{"compound": "am-InGaZnO4", "system": "O atom (bonded to 1 In, 1 Ga and 1 Zn; 3.67 Å from the defect) at an O vacancy holding one H (charge -1; as H on metal; the missing O was bonded to 1 In, 2 Ga and 1 Zn; nearest metals Zn at 1.8 Å, Ga at 2.2 Å, Ga at 2.4 Å, In at 2.5 Å and Ga at 2.9 Å)", "method": "DFT-r2SCAN", "remark": "such values missed their lab check; a learned potential made the glass; it may ionize in a larger cell; metals trap two of the electrons, and in HSE06 such forms are almost never as stable as charge +1; includes a lasting rearrangement of the glass", "C_Q(¹⁷O) [MHz]": 5.75, "η (EFG)": 0.13}